Calculated properties

Calculations on AlB2-type ScB2 in P6/mmm with PBEsol, harmonic yield a lowest zone-centre optic phonon wavenumber calculated with PBEsol (negative when imaginary) of 426 cm^-1, a highest Γ-point phonon frequency without LO-TO splitting (PBEsol) of 768 cm^-1, a min ωph(q) over cell-doubling q (PBEsol, < 0 if imaginary) of 264 cm^-1, a largest imaginary phonon frequency from PBEsol (shown as negative, 0 if none) of 0 cm^-1, a maximum lattice vibrational frequency at the PBEsol level of 803 cm^-1 and an average phonon wavenumber in GGA-PBEsol of 492 cm^-1.